Within PBEsol, a (010)-oriented intermetallic MgZrNi$_{2}$ surface in #38 (10.1 Å thick layer) is found to have a specific surface energy of 1.8 J/m².

Within PBEsol, intermetallic Ta$_{3}$Fe$_{7}$CoSn in #160 is found to have a mean atomic volume of 13 Å³ per atom.

intermetallic Pt$_{2}$Ni in #139 was studied in N12 (remark: doubtful: it includes the strain energy of another functional's geometry), where its E$_{form}$ equals -0.1 eV atom⁻¹.

Within PBEsol, substitutional Al on the In site (Al$_\text{In}$) in hafnium indium nitride (Hf$_{3}$InN$_{2}$) in #194 (site fraction 1/6) is found to have a DOS near E$_{F}$ (about ±0.4 eV) of 0.438 states/eV per atom.

Within PBEsol, intermetallic Cr$_{2}$Co$_{3}$Ir$_{3}$ in #69 (remark: doubtful: the cell and its end members may not have kept one structure) is found to have an alloy formation enthalpy from the Pm$\bar{3}$m parent compounds CrIr$_{3}$ and CrCo$_{3}$ of 4.364 meV atom⁻¹.

Ag substituting for Sn in Pb5SnS5Se in P3m1 (1 in 4) was studied in r²SCAN, where its lattice parameter a equals 4.205 Å, its c-axis length equals 20.65 Å, its ⟨d⟩ from the doped site to its 6 NNs equals 2.909 Å and its ΔV/V (per-atom volumes) equals -1.630 %.

Within LDA, Cs$_{2}$IBr$_{3}$F$_{2}$ in #107 is found to have a direction-averaged hole mass m$_{h}$ (harmonic mean) of 1.573 m0 and an alloy formation enthalpy from the P4/mmm parent compounds CsI$_{2}$F and CsBr$_{2}$F of -15.16 meV atom⁻¹.

A neutral Pd vacancy defect (v$_\text{Pd}$) (site 4 of 5) in manganese palladium antimonide (Mn$_{3}$Pd$_{12}$Sb) in #123 (32 atoms per supercell, pure elements as reference) was studied in PBEsol, where its defect formation energy equals 1.7 eV.

Within r²SCAN, an isolated sheet of niobium molybdenum sulfide (NbMo$_{3}$S$_{8}$) is found to have a vacuum work function of 6.1 eV.

Within HSE06, a (110)-oriented intermetallic MgZrZn$_{2}$ surface in #123 (4.4 Å thick layer) is found to have a DOS near E$_{F}$ (about ±0.2 eV) of 0.776 states/eV per atom.

Within HSE06, a neutral Cu vacancy defect (v$_\text{Cu}$) (14-fold site) in intermetallic SrCu$_{12}$ in #12 (Cu-rich limit, 26-atom supercell) (remark: doubtful: it includes the strain energy of another functional's geometry) is found to have a defect formation energy of 0.7 eV.

Substitutional Cu on the Co site (Cu$_\text{Co}$) in intermetallic TiMnCo$_{4}$ in #216 (site fraction 1/16) was studied in PBEsol, where its DOS near E$_{F}$ (about ±0.4 eV) equals 1.116 states/eV per atom, its spin polarization P close to the Fermi level equals -39.77 %, its total spin moment m$_{s}$ of the cell equals 30.55 μB and its highest spin magnetic moment among all atomic sites equals 3.393 μB.